{"formula": "cubic NiAl (nickel monoaluminide)", "sg": "Pm-3m", "case": "Fe diffusion by exchange with a vacancy, substitutional on the Ni site, paired with V_Ni", "xc": "PBEsol on r2SCAN geometries", "magnetic moment of Fe in the lowest-energy state [μ_B]": 0.0}
{"formula": "Ag", "sg": "Fm-3m", "case": "Fe on Ag's site at the top of the slip by 1/6[11-2] on (111)", "xc": "r2SCAN", "local magnetic moment on Fe in the site adjacent to the fault plane [μ_B]": 3.16, "local magnetic moment on Fe in the bulk-like region away from the fault [μ_B]": 3.16}
{"formula": "cubic ZnTe (zinc telluride)", "sg": "F-43m", "case": "iron replacing zinc at the intrinsic stacking fault on the (111) plane, charge state +1", "xc": "r2SCAN", "local magnetic moment on Fe in the site adjacent to the fault plane [μ_B]": 3.68, "local magnetic moment on Fe in the bulk-like region away from the fault [μ_B]": 3.68}
{"formula": "cubic GaSb (gallium(III) antimonide)", "sg": "F-43m", "case": "Fe substituting for Ga at the (110) antiphase boundary, charge state 0", "xc": "r2SCAN", "local magnetic moment on Fe in the site adjacent to the fault plane [μ_B]": 3.60, "local magnetic moment on Fe in the bulk-like region away from the fault [μ_B]": 3.59}